Relaxed structures from a DFT study of the ligand transfer F* + BBr3 → Br* + BFBr2, which hands Br to a top Hf atom (originally bonded to 5 F and 1 O) on amorphous HfO2 with 6.7 F per nm²

They can include metastable forms and reference structures, such as a clean host or a free molecule. Learned potentials proposed many of the starting structures, and made any amorphous part.

A slab (BBr3F8H6Hf28O55), relaxed in r2SCAN+rVV10 with the first 49 atoms held:
101
Lattice="11.0452 0 0 -0.3012 10.8186 0 0 0 27.5" pbc="T T F"
H 3.936 6.808 6
O 4.147 7.473 6.655
H 0.503 1.544 7.021
H 2.618 3.776 7.005
O 1.034 0.885 7.479
O 1.971 3.436 7.627
H 6.892 8.544 7.691
O 1.544 9.102 7.869
O 9.528 8.735 8.066
Hf 3.057 7.979 8.209
H 4.377 10.627 8.22
O 2.018 6.307 8.3
O 4.565 9.685 8.312
O 6.901 8.257 8.61
Hf -0.088 9.996 8.559
O 10.165 4.413 8.75
Hf 2.333 1.742 8.914
O 4.261 1.958 8.916
Hf 1.026 4.792 8.981
H 6.879 6.044 8.958
O 9.872 0.572 9.287
O 6.962 5.309 9.578
O 7.571 2.533 9.751
Hf 8.725 8.243 9.782
O 1.72 0.124 9.932
Hf 5.617 9.168 10.042
O 1.548 3.061 10.13
Hf 8.717 4.309 10.109
O 3.958 7.954 10.117
Hf 5.618 2.347 10.356
O 9.403 6.454 10.389
O 10.53 9.066 10.431
O 5.564 0.263 10.567
Hf 8.797 1.012 10.78
O 7.66 9.826 10.836
O 0.983 5.385 10.872
O 5.046 4.194 10.951
O 6.887 7.56 10.973
O 9.74 2.813 11.215
Hf 6.206 5.764 11.69
O 1.466 8.172 11.661
Hf 0.733 10.249 11.7
Hf -0.152 6.857 11.828
Hf 0.517 3.438 11.92
O 7.726 4.499 11.956
O 4.279 2.079 12.061
O 6.846 1.814 12.203
Hf 3.387 7.977 12.179
O 5.192 9.052 12.168
O 9.932 0.184 12.276
O 0.959 1.493 12.336
O 4.166 6.145 12.367
Hf 5.158 0.319 12.64
O 10.272 5.045 12.601
O 2.774 10.196 12.573
Hf 4.028 3.952 12.82
O 9.422 8.116 12.829
Hf 7.395 8.714 12.752
O 2.049 4.066 13.229
O 6.858 6.846 13.379
O 6.701 10.473 13.524
Hf 7.375 3.18 13.603
O 5.769 4.408 13.64
O 0.405 9.895 13.724
Hf 10.729 1.068 13.991
O 0.471 6.76 13.954
O -0.013 3.168 14.236
O 3.002 8.118 14.237
O 8.803 1.784 14.305
O 4.453 0.155 14.537
O 3.826 2.75 14.578
Hf 10.258 5.1 14.578
O 8.309 4.736 14.705
Hf 2.238 10.124 14.744
Hf 10.121 8.629 14.785
O 7.836 8.679 14.928
O 1.583 1.161 14.953
O 6.439 1.959 15.032
Hf 7.789 0.253 15.19
Hf 1.947 3.213 15.183
Hf 7.461 6.589 15.235
Hf 1.964 6.919 15.405
O 9.508 10.525 15.352
O 3.165 5.165 15.493
O 9.464 6.82 15.523
F 5.426 7.037 15.725
O 0.939 8.633 15.849
Hf 4.673 1.576 15.955
O 0.702 5.065 16.115
F 3.073 10.731 16.61
F 6.38 0.168 16.702
F 6.743 5.445 16.793
F 2.943 2.411 16.857
F 5.107 3.535 16.939
Hf 4.594 5.529 16.915
F 3.24 7.215 17.004
Br 10.949 2.67 17.395
B 0.463 4.694 17.482
Br 10.105 5.723 18.436
Br 2.195 4.796 18.605
F 4.921 5.977 18.731

A slab (BBr3F8H6Hf28O55), relaxed in r2SCAN+rVV10 with the first 49 atoms held:
101
Lattice="11.0452 0 0 -0.3012 10.8186 0 0 0 27.5" pbc="T T F"
H 3.936 6.808 6
O 4.147 7.473 6.655
H 0.503 1.544 7.021
H 2.618 3.776 7.005
O 1.034 0.885 7.479
O 1.971 3.436 7.627
H 6.892 8.544 7.691
O 1.544 9.102 7.869
O 9.528 8.735 8.066
Hf 3.057 7.979 8.209
H 4.377 10.627 8.22
O 2.018 6.307 8.3
O 4.565 9.685 8.312
O 6.901 8.257 8.61
Hf -0.088 9.996 8.559
O 10.165 4.413 8.75
Hf 2.333 1.742 8.914
O 4.261 1.958 8.916
Hf 1.026 4.792 8.981
H 6.879 6.044 8.958
O 9.872 0.572 9.287
O 6.962 5.309 9.578
O 7.571 2.533 9.751
Hf 8.725 8.243 9.782
O 1.72 0.124 9.932
Hf 5.617 9.168 10.042
O 1.548 3.061 10.13
Hf 8.717 4.309 10.109
O 3.958 7.954 10.117
Hf 5.618 2.347 10.356
O 9.403 6.454 10.389
O 10.53 9.066 10.431
O 5.564 0.263 10.567
Hf 8.797 1.012 10.78
O 7.66 9.826 10.836
O 0.983 5.385 10.872
O 5.046 4.194 10.951
O 6.887 7.56 10.973
O 9.74 2.813 11.215
Hf 6.206 5.764 11.69
O 1.466 8.172 11.661
Hf 0.733 10.249 11.7
Hf -0.152 6.857 11.828
Hf 0.517 3.438 11.92
O 7.726 4.499 11.956
O 4.279 2.079 12.061
O 6.846 1.814 12.203
Hf 3.387 7.977 12.179
O 5.192 9.052 12.168
O 9.957 0.189 12.266
O 0.988 1.499 12.359
O 4.177 6.143 12.352
Hf 5.174 0.324 12.649
O 10.289 5.048 12.611
O 2.767 10.196 12.595
Hf 4.044 3.955 12.806
O 9.41 8.117 12.808
Hf 7.382 8.688 12.754
O 2.051 4.087 13.169
O 6.802 6.85 13.466
O 6.717 10.464 13.496
Hf 7.406 3.192 13.595
O 5.782 4.359 13.602
O 0.423 9.91 13.734
O 0.415 6.86 13.928
Hf 10.739 1.067 13.997
O -0.064 3.15 14.213
O 2.999 8.088 14.247
O 8.808 1.774 14.337
O 4.471 0.066 14.56
O 3.808 2.719 14.573
Hf 10.266 5.149 14.598
O 8.268 4.762 14.792
Hf 10.128 8.622 14.759
Hf 2.226 10.115 14.761
O 6.421 1.891 14.94
O 7.868 8.694 14.869
O 1.535 1.204 15.059
Hf 1.88 3.321 15.073
Hf 7.812 0.213 15.17
O 3.219 5.13 15.344
Hf 7.482 6.631 15.345
Hf 1.912 6.858 15.4
O 9.53 10.518 15.357
O 9.497 6.842 15.583
O 0.803 5.016 15.833
Hf 4.702 1.577 15.887
O 0.983 8.633 15.856
F 5.667 6.053 16.157
F 3.352 0.128 16.659
F 6.444 0.174 16.704
F 2.941 2.989 16.903
F 5.345 3.344 16.994
Hf 4.085 4.984 17.103
F 3.18 6.94 17.072
F 7.852 5.429 17.401
Br 7.315 8.11 17.846
F 2.938 4.87 18.609
B 7.599 6.174 18.558
Br 5.78 5.586 19.328
Br 9.023 6.053 19.877

A slab (BBr3F8H6Hf28O55), relaxed in r2SCAN+rVV10 with the first 49 atoms held:
101
Lattice="11.0452 0 0 -0.3012 10.8186 0 0 0 27.5" pbc="T T F"
H 3.936 6.808 6
O 4.147 7.473 6.655
H 0.503 1.544 7.021
H 2.618 3.776 7.005
O 1.034 0.885 7.479
O 1.971 3.436 7.627
H 6.892 8.544 7.691
O 1.544 9.102 7.869
O 9.528 8.735 8.066
Hf 3.057 7.979 8.209
H 4.377 10.627 8.22
O 2.018 6.307 8.3
O 4.565 9.685 8.312
O 6.901 8.257 8.61
Hf -0.088 9.996 8.559
O 10.165 4.413 8.75
Hf 2.333 1.742 8.914
O 4.261 1.958 8.916
Hf 1.026 4.792 8.981
H 6.879 6.044 8.958
O 9.872 0.572 9.287
O 6.962 5.309 9.578
O 7.571 2.533 9.751
Hf 8.725 8.243 9.782
O 1.72 0.124 9.932
Hf 5.617 9.168 10.042
O 1.548 3.061 10.13
Hf 8.717 4.309 10.109
O 3.958 7.954 10.117
Hf 5.618 2.347 10.356
O 9.403 6.454 10.389
O 10.53 9.066 10.431
O 5.564 0.263 10.567
Hf 8.797 1.012 10.78
O 7.66 9.826 10.836
O 0.983 5.385 10.872
O 5.046 4.194 10.951
O 6.887 7.56 10.973
O 9.74 2.813 11.215
Hf 6.206 5.764 11.69
O 1.466 8.172 11.661
Hf 0.733 10.249 11.7
Hf -0.152 6.857 11.828
Hf 0.517 3.438 11.92
O 7.726 4.499 11.956
O 4.279 2.079 12.061
O 6.846 1.814 12.203
Hf 3.387 7.977 12.179
O 5.192 9.052 12.168
O 9.949 0.188 12.268
O 0.982 1.497 12.354
O 4.172 6.144 12.353
Hf 5.162 0.321 12.648
O 10.291 5.043 12.603
O 2.771 10.193 12.593
Hf 4.036 3.955 12.798
O 9.403 8.12 12.811
Hf 7.38 8.698 12.758
O 2.048 4.099 13.188
O 6.809 6.856 13.452
O 6.699 10.465 13.521
Hf 7.39 3.19 13.599
O 5.775 4.375 13.595
O 0.417 9.908 13.731
O 0.422 6.852 13.916
Hf 10.731 1.067 13.995
O -0.058 3.144 14.222
O 8.797 1.78 14.337
O 2.999 8.085 14.253
O 4.452 0.118 14.556
O 3.813 2.748 14.559
Hf 10.282 5.139 14.588
O 8.282 4.764 14.752
Hf 10.123 8.633 14.759
Hf 2.225 10.118 14.762
O 7.86 8.681 14.896
O 1.534 1.191 15.042
O 6.416 1.933 14.996
Hf 1.893 3.309 15.102
Hf 7.791 0.234 15.19
Hf 7.516 6.617 15.31
O 3.226 5.13 15.438
Hf 1.893 6.863 15.399
O 9.514 10.524 15.357
O 9.519 6.842 15.569
O 0.808 5.014 15.834
Hf 4.659 1.605 15.912
O 0.963 8.629 15.852
F 5.699 6.122 16.12
F 3.349 0.065 16.648
F 6.412 0.164 16.708
F 2.925 2.771 16.87
F 5.291 3.433 17.033
Hf 4.149 5.128 17.147
F 3.102 6.999 17.107
F 7.337 7.657 17.355
Br 8.179 5.078 17.956
B 7.431 6.88 18.544
F 3.003 4.758 18.607
Br 5.495 6.537 19.215
Br 8.481 7.796 19.903

A slab (BBr3F8H6Hf28O55), relaxed in r2SCAN+rVV10 with the first 49 atoms held:
101
Lattice="11.0452 0 0 -0.3012 10.8186 0 0 0 27.5" pbc="T T F"
H 3.936 6.808 6
O 4.147 7.473 6.655
H 0.503 1.544 7.021
H 2.618 3.776 7.005
O 1.034 0.885 7.479
O 1.971 3.436 7.627
H 6.892 8.544 7.691
O 1.544 9.102 7.869
O 9.528 8.735 8.066
Hf 3.057 7.979 8.209
H 4.377 10.627 8.22
O 2.018 6.307 8.3
O 4.565 9.685 8.312
O 6.901 8.257 8.61
Hf -0.088 9.996 8.559
O 10.165 4.413 8.75
Hf 2.333 1.742 8.914
O 4.261 1.958 8.916
Hf 1.026 4.792 8.981
H 6.879 6.044 8.958
O 9.872 0.572 9.287
O 6.962 5.309 9.578
O 7.571 2.533 9.751
Hf 8.725 8.243 9.782
O 1.72 0.124 9.932
Hf 5.617 9.168 10.042
O 1.548 3.061 10.13
Hf 8.717 4.309 10.109
O 3.958 7.954 10.117
Hf 5.618 2.347 10.356
O 9.403 6.454 10.389
O 10.53 9.066 10.431
O 5.564 0.263 10.567
Hf 8.797 1.012 10.78
O 7.66 9.826 10.836
O 0.983 5.385 10.872
O 5.046 4.194 10.951
O 6.887 7.56 10.973
O 9.74 2.813 11.215
Hf 6.206 5.764 11.69
O 1.466 8.172 11.661
Hf 0.733 10.249 11.7
Hf -0.152 6.857 11.828
Hf 0.517 3.438 11.92
O 7.726 4.499 11.956
O 4.279 2.079 12.061
O 6.846 1.814 12.203
Hf 3.387 7.977 12.179
O 5.192 9.052 12.168
O 9.973 0.186 12.241
O 0.998 1.506 12.342
O 4.188 6.144 12.365
Hf 5.145 0.304 12.65
O 10.289 5.048 12.606
O 2.793 10.192 12.566
Hf 7.381 8.711 12.75
Hf 4.02 3.962 12.797
O 9.4 8.123 12.807
O 2.037 4.128 13.187
O 6.856 6.838 13.397
Hf 7.374 3.174 13.623
O 6.687 10.452 13.55
O 5.765 4.357 13.655
O 0.436 9.898 13.713
O 0.395 6.866 13.927
Hf 10.753 1.075 13.969
O -0.061 3.154 14.236
O 2.965 8.108 14.231
O 8.792 1.758 14.295
O 4.416 0.204 14.548
O 3.77 2.791 14.54
Hf 10.283 5.136 14.589
Hf 2.227 10.123 14.747
O 8.293 4.732 14.755
Hf 10.14 8.604 14.752
O 7.884 8.675 14.927
O 1.529 1.209 15.012
Hf 1.891 3.33 15.124
Hf 7.87 0.214 15.207
O 6.464 1.819 15.228
Hf 7.491 6.614 15.257
O 9.571 10.514 15.272
O 3.303 5.246 15.411
Hf 1.894 6.876 15.407
O 9.483 6.817 15.614
F 5.472 7.177 15.745
O 0.832 5.039 15.833
Hf 4.563 1.674 15.945
O 0.937 8.627 15.858
F 3.276 0.007 16.605
F 5.178 3.675 16.637
F 5.845 10.28 16.606
Hf 4.613 5.603 16.805
F 2.823 2.688 16.869
F 6.765 5.645 16.942
F 3.168 7.169 17.038
Br 8.417 0.206 17.999
B 6.117 10.451 18.014
Br 5.306 1.218 18.659
F 5.921 9.333 18.695
Br 4.095 5.219 19.227

A slab (BBr3F8H6Hf28O55), relaxed in r2SCAN+rVV10 with the first 49 atoms held:
101
Lattice="11.0452 0 0 -0.3012 10.8186 0 0 0 27.5" pbc="T T F"
H 3.936 6.808 6
O 4.147 7.473 6.655
H 0.503 1.544 7.021
H 2.618 3.776 7.005
O 1.034 0.885 7.479
O 1.971 3.436 7.627
H 6.892 8.544 7.691
O 1.544 9.102 7.869
O 9.528 8.735 8.066
Hf 3.057 7.979 8.209
H 4.377 10.627 8.22
O 2.018 6.307 8.3
O 4.565 9.685 8.312
O 6.901 8.257 8.61
Hf -0.088 9.996 8.559
O 10.165 4.413 8.75
Hf 2.333 1.742 8.914
O 4.261 1.958 8.916
Hf 1.026 4.792 8.981
H 6.879 6.044 8.958
O 9.872 0.572 9.287
O 6.962 5.309 9.578
O 7.571 2.533 9.751
Hf 8.725 8.243 9.782
O 1.72 0.124 9.932
Hf 5.617 9.168 10.042
O 1.548 3.061 10.13
Hf 8.717 4.309 10.109
O 3.958 7.954 10.117
Hf 5.618 2.347 10.356
O 9.403 6.454 10.389
O 10.53 9.066 10.431
O 5.564 0.263 10.567
Hf 8.797 1.012 10.78
O 7.66 9.826 10.836
O 0.983 5.385 10.872
O 5.046 4.194 10.951
O 6.887 7.56 10.973
O 9.74 2.813 11.215
Hf 6.206 5.764 11.69
O 1.466 8.172 11.661
Hf 0.733 10.249 11.7
Hf -0.152 6.857 11.828
Hf 0.517 3.438 11.92
O 7.726 4.499 11.956
O 4.279 2.079 12.061
O 6.846 1.814 12.203
Hf 3.387 7.977 12.179
O 5.192 9.052 12.168
O 9.94 0.182 12.265
O 0.975 1.491 12.345
O 4.181 6.145 12.363
Hf 5.175 0.325 12.648
O 10.294 5.045 12.607
O 2.762 10.185 12.576
Hf 4.033 3.958 12.815
O 9.398 8.119 12.824
Hf 7.386 8.711 12.757
O 2.049 4.101 13.198
O 6.858 6.84 13.392
Hf 7.388 3.185 13.609
O 6.7 10.459 13.557
O 5.776 4.4 13.651
O 0.401 9.886 13.729
O 0.399 6.856 13.933
Hf 10.725 1.058 13.981
O -0.044 3.139 14.221
O 2.973 8.085 14.234
O 8.794 1.776 14.331
O 4.416 0.146 14.526
O 3.788 2.74 14.542
Hf 10.305 5.125 14.591
Hf 2.221 10.104 14.739
O 8.316 4.728 14.751
Hf 10.115 8.607 14.777
O 7.865 8.654 14.94
O 1.528 1.164 15.017
O 6.412 1.93 15.001
Hf 1.908 3.28 15.135
Hf 7.779 0.266 15.232
Hf 7.49 6.588 15.246
O 3.33 5.168 15.416
Hf 1.908 6.854 15.404
O 9.517 10.521 15.363
O 9.486 6.807 15.622
O 0.861 5.023 15.828
F 5.471 7.104 15.775
Hf 4.624 1.596 15.916
O 0.947 8.6 15.869
F 3.043 10.804 16.625
F 6.246 0.133 16.657
F 5.205 3.529 16.781
Hf 4.632 5.502 16.807
F 2.878 2.595 16.868
F 6.774 5.544 16.912
F 3.184 7.082 17.046
F -0.057 2.49 17.082
B 10.53 1.466 17.778
Br 8.613 1.43 18.028
Br 0.623 0.184 18.517
Br 4.126 5.21 19.256

A slab (BrF7H6Hf28O55), relaxed in r2SCAN+rVV10 with the first 49 atoms held:
97
Lattice="11.0452 0 0 -0.3012 10.8186 0 0 0 27.5" pbc="T T F"
H 3.936 6.808 6
O 4.147 7.473 6.655
H 0.503 1.544 7.021
H 2.618 3.776 7.005
O 1.034 0.885 7.479
O 1.971 3.436 7.627
H 6.892 8.544 7.691
O 1.544 9.102 7.869
O 9.528 8.735 8.066
Hf 3.057 7.979 8.209
H 4.377 10.627 8.22
O 2.018 6.307 8.3
O 4.565 9.685 8.312
O 6.901 8.257 8.61
Hf -0.088 9.996 8.559
O 10.165 4.413 8.75
Hf 2.333 1.742 8.914
O 4.261 1.958 8.916
Hf 1.026 4.792 8.981
H 6.879 6.044 8.958
O 9.872 0.572 9.287
O 6.962 5.309 9.578
O 7.571 2.533 9.751
Hf 8.725 8.243 9.782
O 1.72 0.124 9.932
Hf 5.617 9.168 10.042
O 1.548 3.061 10.13
Hf 8.717 4.309 10.109
O 3.958 7.954 10.117
Hf 5.618 2.347 10.356
O 9.403 6.454 10.389
O 10.53 9.066 10.431
O 5.564 0.263 10.567
Hf 8.797 1.012 10.78
O 7.66 9.826 10.836
O 0.983 5.385 10.872
O 5.046 4.194 10.951
O 6.887 7.56 10.973
O 9.74 2.813 11.215
Hf 6.206 5.764 11.69
O 1.466 8.172 11.661
Hf 0.733 10.249 11.7
Hf -0.152 6.857 11.828
Hf 0.517 3.438 11.92
O 7.726 4.499 11.956
O 4.279 2.079 12.061
O 6.846 1.814 12.203
Hf 3.387 7.977 12.179
O 5.192 9.052 12.168
O 9.945 0.187 12.268
O 0.975 1.498 12.355
O 4.179 6.145 12.36
O 10.298 5.042 12.612
O 2.768 10.194 12.584
Hf 5.16 0.323 12.65
Hf 7.388 8.704 12.746
Hf 4.036 3.959 12.812
O 9.402 8.119 12.822
O 2.05 4.101 13.194
O 6.858 6.836 13.389
O 6.703 10.459 13.517
Hf 7.389 3.18 13.608
O 5.776 4.397 13.649
O 0.409 9.894 13.733
O 0.401 6.856 13.934
Hf 10.731 1.061 14
O 2.973 8.088 14.233
O 8.797 1.778 14.339
O -0.044 3.142 14.254
O 3.794 2.729 14.537
O 4.442 0.121 14.55
Hf 10.303 5.13 14.597
O 8.314 4.734 14.751
Hf 10.121 8.613 14.775
Hf 2.223 10.109 14.758
O 7.853 8.664 14.925
O 1.531 1.175 15.031
O 6.405 1.91 14.98
Hf 1.918 3.295 15.132
Hf 7.782 0.231 15.188
Hf 7.488 6.593 15.245
O 3.329 5.168 15.408
Hf 1.909 6.858 15.406
O 9.508 10.513 15.357
O 9.481 6.818 15.62
O 0.858 5.024 15.838
F 5.47 7.109 15.767
Hf 4.632 1.609 15.915
O 0.954 8.608 15.865
F 3.353 0.015 16.638
F 6.425 0.167 16.723
F 5.217 3.535 16.76
Hf 4.634 5.506 16.805
F 2.879 2.626 16.863
F 6.774 5.553 16.908
F 3.189 7.085 17.037
Br 4.14 5.217 19.245
